YHgHf2N2 (space group P63/mmc), (20-21) surface by r²SCAN → surface energy γ 1.7 J/m2
tetragonal Ni4Pd2In2N (space group P4/mmm), (111) surface, spin polarisation off by r²SCAN → surface energy γ 1.5 J/m2